Computed values

formula, space group, system, theory, enthalpy of formation [eV/atom], experiment
Y₄Ag₃In, R-3m, -, DFT-r2SCAN, -0.4, -
Ti₅N₂, C2/c, -, DFT-r2SCAN, -1.2, -
Cu₃ScSe₃, R-3, -, r2SCAN+rVV10, -0.8, -
Nb₂₅S₄₈, Cm, -, DFT-r2SCAN, -1.2, -
BaZnGeSe₄, Ama2, -, r2SCAN+rVV10, -1.1, -
SrHf(BO₃)₂, R-3, -, r2SCAN+rVV10, -3.2, -
GdTaO4, P2/c, -, DFT-r2SCAN, -3.5, -
Rb₃PbNb₄(PO₄)₈, Cm, -, DFT-HSE06, -2.5, -
Ag₁₆In₁₅SbSe₁₆S₁₆, C2, -, HSEsol, -0.5, -
TiVC2, R-3m, -, DFT-PBEsol, -0.7, -
VReO₄, C2/m, -, DFT-r2SCAN, -2.2, -
ZnHfN₂, R-3m, nonmagnetic calculation, DFT-r2SCAN, -1.1, -
ZrPd₄Au₄, I4/mmm, -, DFT-r2SCAN, -0.4, -
NaSrHfNbO₆, F-43m, -, DFT-HSE06, -3.0, -
TaRu5, P-62m, -, DFT-r2SCAN, -0.1, -
ZrGe2O6, P-31m, -, r2SCAN+rVV10, -2.5, -
SrGeSe₂, Pmc2₁, -, r2SCAN+rVV10, -1.3, -
MgFe2O4, Imma, -, DFT-HSE06, -2.1, MgFe2O4 (Fd-3m): formation enthalpy -1438 kJ/mol (298 K)
Zn₄In₂O₇, P6₃/mmc, -, DFT-r2SCAN, -1.6, -
ordered Hg₀.₅Cd₀.₅Te₀.₅S₀.₅, R3m, -, r2SCAN+rVV10, -0.4, -
TiWN₂, Pnma, -, DFT-r2SCAN, -1.0, -
ordered CdTe₀.₂Se₀.₈, P3m1, -, r2SCAN+rVV10, -0.7, -
Rb₂SbBr₅, Pnma, -, r2SCAN+rVV10, -1.4, -
Ba₂In₂Bi₃, C2/m, -, r2SCAN+rVV10, -0.7, -